formula	symmetry	system	theory	remark	result
monoclinic lanthanum dititanate	-	vacancy on the O sublattice, Wyckoff position 2a (0.4, 0.76, 0.06)	HSE06	further charges may be stable	transition level ε(+2/+1) measured from the VBM 3.67 eV; transition level ε(+2/+1) measured down from the CBM 0.90 eV; transition level ε(+1/0) measured from the VBM 4.32 eV; transition level ε(+1/0) measured down from the CBM 0.24 eV
Ba₅Re₃O₁₅Cl	P6₃cm	interstitial Cl	r²SCAN with HSE06 band edges	-	unpaired electron count at charge +1 0.00; unpaired electron count at charge 0 1; unpaired electron count at charge -1 0.00
strontium palladium silver germanide SrPdAgGe₂	I4̄m2	(101) surface plane, top layer a half layer of Sr, then Ag	r2SCAN	-	vacuum work function 2.6 eV
Cu₂BeGeS₄	I4̄2m	neutral vacancy on the Cu sublattice, copper chemical potential at its upper limit	r2SCAN	-	formation energy of the unrelaxed defect 0.67 eV
fresnoite (Ba₂TiSi₂O₈)	-	substitutional K on the Ba site	r²SCAN with HSE06 band edges	further charges may be stable	unpaired electron count at charge 0 1; unpaired electron count at charge -1 0.00
Al2O3	-	Ar migration by the interstitial mechanism, θ-phase, charge 0	HSE06	this method missed its lab check	activation energy for migration along [0 1 0] 0.36 eV
double perovskite strontium aluminum niobate	-	vacancy on the Sr sublattice, Δμ at the growth limit of lowest defect ΔH_f	r²SCAN with HSE06 band edges	further charges may be stable	energy of formation for net charge +2 with the electron chemical potential at the VBM 3.62 eV; energy of formation for net charge 0 with the electron chemical potential at the VBM 4.29 eV; energy of formation for net charge -1 with the electron chemical potential at the VBM 4.37 eV; energy of formation for net charge -2 with the electron chemical potential at the VBM 4.86 eV
europium palladium phosphide EuPd₂P₂	I4/mmm	(101) surface plane, top layer a half layer of Eu, then Pd	r2SCAN	-	perpendicular relaxation of the outermost europium atoms away from the slab's central plane -0.20 Å
(0001) intermetallic UCuGa surface	P6₃/mmc	top layer a half layer of U, then CuGa	r2SCAN	-	magnetization integrated within the sphere around each topmost U atom 2.80 Bohr magnetons
(001) TeSeO surface	P2₁/m	top layer Se, then Te, from the bulk band edges	r²SCAN+rVV10	-	CBM depth below vacuum 4.5 eV
barium hafnium fluoride Ba₃HfF₁₀	Cmcm	interstitial Hf	r²SCAN with HSE06 band edges	-	transition level ε(+4/+2) measured from the VBM 5.60 eV; transition level ε(+4/+2) measured down from the CBM 3.35 eV; transition level ε(+2/+1) measured from the VBM 6.65 eV; transition level ε(+2/+1) measured down from the CBM 2.30 eV
CaMg3SiN4	I41/a	Li on Mg's site, site 16f at 0.02 0.09 0.06	r²SCAN with HSE06 band edges	further charges may be stable	E_ZPL (electron capture, initial charge 0) 2.88 eV; Franck–Condon shift for electron capture at charge 0 0.60 eV; average phonon energy for electron capture in charge state 0 71 meV; S (Huang–Rhys, lower bound) for e⁻ capture at q = 0 8.4; classical energy barrier to non-radiative electron capture by the defect in charge state 0 2.19 eV; peak photon energy emitted if electron capture by the 0 charge state is radiative 2.28 eV
BP₀.₁₂₅N₀.₈₇₅	P6₃/mmc	disordered solid solution	HSE06	The cell didn't keep the structure that is given, since its atoms moved up to 1.7 Å from their sites, so its values are those of a distorted form	calculated fundamental gap including spin–orbit effects 4.47 eV
(0001) intermetallic Ca₃Mg₃In₂Ga surface	P6̄2m	top layer Mg₃In₂, then Ca₃Ga	r2SCAN	-	vacuum work function 3.7 eV
cubic trisilicon tetranitride	-	substitutional C on the N site	r²SCAN with HSE06 band edges	-	unpaired electron count at charge +3 0.00; unpaired electron count at charge +1 2; unpaired electron count at charge 0 1; unpaired electron count at charge -1 0.00
Au3In2	P-3m1	(10-10) surface, ending in half a plane of Au over AuIn	r2SCAN	-	perpendicular relaxation of the outermost gold atoms away from the slab's central plane -0.36 Å
wurtzite aluminium antimonide	P6₃mc	vacancy on the Al sublattice, Δμ at the growth limit of lowest defect ΔH_f	r²SCAN+rVV10 with HSE06 band edges	-	defect formation energy E^f for a mid-gap Fermi level 1.84 eV
scandium oxysulphide (Sc₂O₂S)	P6₃/mmc	substitutional Zr on the Sc site, Δμ at the growth limit of lowest defect ΔH_f	r²SCAN with HSE06 band edges	further charges may be stable	defect formation energy E^f for a mid-gap Fermi level -0.59 eV
BaCuSi	P213	(110) surface, ending in BaCuSi over Si	r2SCAN	-	vacuum work function 3.1 eV
intermetallic Hf₃Co₈Cu	R3m	-	r2SCAN	-	Hf-projected spin moment magnitude from a calculation with spin-orbit coupling 0.28 Bohr magnetons; total m_s (with SOC) 9.62 μB per formula unit
barium titanium sulfide Ba₂TiS₄	P2₁/m	substitutional Ta on the Ti site	r²SCAN+rVV10 with HSE06 band edges	further charges may be stable	FWHM at 300 K of the luminescence from hole capture by a centre of charge 0 0.38 eV
CuAu-ordered Ga2SbAs	P-4m2	As vacancy	r²SCAN+rVV10 with HSE06 band edges	-	transition level ε(-2/-3) measured from the VBM 0.59 eV; transition level ε(-2/-3) measured down from the CBM 0.07 eV
hafnium(IV) oxide (HfO₂)	Pca2₁	complex formed by substitutional Al on the Hf site and substitutional Si on the Hf site	HSE06	the host may rearrange around Al_Hf–Si_Hf(+1)	transition level ε(+1/0) measured from the VBM 0.85 eV; transition level ε(+1/0) measured down from the CBM 5.23 eV
calcium hafnium titanium oxide CaHfTi₂O₇	P1̄	vacancy on the Ti sublattice, lattice site 2i, frac. coords [0.08, 0.48, 0.25]	r²SCAN with HSE06 band edges	-	unpaired electron count at charge +4 0.00; unpaired electron count at charge +3 1; unpaired electron count at charge +2 0.00; unpaired electron count at charge +1 1; unpaired electron count at charge 0 2; unpaired electron count at charge -3 1